Calculated properties

CuPtBiS3 (P212121), (001) surface, 6.2 Å film | HSE06 | ionisation energy: 5.52 eV
Al₂Zn₃Cu₄ (P3̄m1), (101̄0) slab, slab thickness = 7.2 Å | LDA (remark: doubtful: it includes the strain energy of another functional's geometry) | surface energy: 1.26 J m⁻²
PtSSe (Pm), nanosheet, layer number N = 1 | r²SCAN+SOC | ionisation energy: 6.04 eV
NbIr, (101) film, about 9 Å thick, with Mn for the outermost Nb | PBEsol+DMFT | largest long-lived d-shell local moment in the paramagnetic state: 3.701 Bohr magnetons | largest unscreened (instantaneous) d-shell local moment: 3.838 Bohr magnetons
Pt₃Ti₅ (P6₃/mcm) | HSEsol | average DOS within approximately ±0.4 eV of the Fermi level: 0.643 states/eV per atom
CaAg2Ga (R-3m), (11-20) surface, 11.3 Å film | HSE06 | workfunction: 3.78 eV
AlPt₃Sc₂ (R3̄m), Hf substituting for Sc, with 25% hafnium | HSE06 | average DOS within approximately ±0.4 eV of the Fermi level: 0.385 states/eV per atom
ordered BiSbS₁.₅Te₁.₅ (P2/m), nanosheet, layer count 2 | r²SCAN+D4 | CBM depth below vacuum: 4.83 eV
Pt₂YSrP₂ (P3̄m1), (112̄0) slab, slab thickness = 6.1 Å | r²SCAN+SOC | average DOS within approximately ±0.2 eV of the Fermi level: 0.740 states/eV per atom
Cs₃As (P6₃cm) | MACE-MPA-0 (machine-learned potential) | formation energy per atom: -0.25 eV/atom
In2Ga2STe5 (Cm), (010) surface, 6.2 Å film | r2SCAN (remark: doubtful: the cells may differ in a second way, such as a distortion that only some of them made, so their differences needn't come from the stated change) | theoretical direct band gap: 1.450 eV
MoSi2-type Au2Al (I4/mmm), Ga substituting for Al, 1 in 16 | SOGGA11 (remark: doubtful: it includes the strain energy of another functional's geometry) | energy of substitution: 0.87 eV
Cu₃AgCa₂P₄ (P4̄m2) | HSE06 (remark: doubtful: it includes the strain energy of another functional's geometry) | formation energy per atom: -0.50 eV/atom
Ta₄C₂N (R3̄m), (112̄0) slab, slab thickness = 7.8 Å | r2SCAN | theoretical energy gap: 0.00 eV
β-CuCNS (P6₃mc), Sn substituting for S, 1/8 substitution | PBEsol (remark: doubtful) | total spin magnetic moment of the cell: 0.093 Bohr magnetons
Al₂S₂Te (I4₁md) | r²SCAN+D3(BJ) (remark: doubtful: it includes the strain energy of another functional's geometry) | formation energy per atom: -1.07 eV/atom
Sr2FeReO6 (I4/m), (100) surface, 8.3 Å film | HSE06 (remark: doubtful: this k-mesh is coarse for a metal) | CBM depth below vacuum: 3.39 eV
zincblende MgSe, Cr substituting for Mg, with 3.7% chromium | SCAN+rVV10 | total spin magnetic moment of the cell: 4 Bohr magnetons | maximum site-projected spin moment: 3.765 Bohr magnetons
Bi₄RhLa₂ (P4̄m2), neutral Bi vacancy (site 3 of 3), calculated in a cell of 28 atoms | r2SCAN | average DOS within approximately ±0.4 eV of the Fermi level: 0.649 states/eV per atom
ordered RuPdSb₀.₇₅As₀.₂₅ (P4̄3m) | r2SCAN | volume per atom: 17.8 Å³ per atom
ZrS2Br2, Sb substituting for S (site 1 of 2) in a sheet, 8.33% Sb | BEEF-vdW (remark: doubtful) | CBM depth below vacuum: 5.32 eV
ordered RhAs₀.₅Sb₀.₅ (P2₁/c), (001) slab, slab thickness = 8.7 Å | r²SCAN+SOC | workfunction: 4.72 eV
ordered Sn₀.₈Ge₀.₂S₀.₈Se₁.₂ (P3m1), Bi substituting for Sn (site 2 of 4), 1/12 substitution | r²SCAN+D3(BJ) | energy of substitution: 1.18 eV
SrAuZn2Sn (I4mm), (100) surface, 6.7 Å film | r2SCAN | surface energy: 0.86 J m⁻²
Pd₂CaP₂ (P2/m), Ba substituting for Ca, 1/6 substitution | PBEsol | average DOS within approximately ±0.4 eV of the Fermi level: 0.363 states/eV per atom
Ni₁₂Ca₂P₇ (P6̄), Mg substituting for Ca (15-fold site), 1/4 substitution | MS-B86bl | average DOS within approximately ±0.4 eV of the Fermi level: 0.531 states/eV per atom
Zn₆Cu₅Pd (Cmmm), (010) slab, slab thickness = 17.2 Å | HISS (remark: doubtful: it includes the strain energy of another functional's geometry) | surface energy: 1.36 J m⁻²
D019 Co3Pt (P63/mmc) | TASK | magnetic moment: 1.55 Bohr magnetons per atom
Hf2RuRh (Fm-3m), (110) surface, 9.1 Å film | PBEsol | theoretical energy gap: 0.00 eV
AlAg₅ (Cmmm) | r2SCAN | formation energy per atom: -0.02 eV/atom
ZnCu₂GeS₃Te (Cm), Ag substituting for Cu, 1/8 substitution | r2SCAN | cell length a: 7.822 Å | lattice constant b: 7.660 Å | c lattice constant: 6.757 Å | average of the 4 shortest interatomic distances from the doping site: 2.567 Å | relative change in volume per atom: 1.633 %
Cu₃MgCa₂As₄ (C222) | r2SCAN | cell length a: 5.983 Å | lattice constant b: 6.015 Å | c lattice constant: 10.37 Å